Computed values

Compound	Space group	Theory	Mean electron effective mass [electron masses]
AuIn5Se8	P-42m	r²SCAN+rVV10	0.11
Gd<sub>2</sub>Te<sub>4</sub>SO<sub>14</sub>	P-1	r²SCAN	2.40
scandium tellurite	Pnma	r²SCAN	2.20
Sr<sub>2</sub>ScInS<sub>5</sub>	Cmc2<sub>1</sub>	r²SCAN	0.65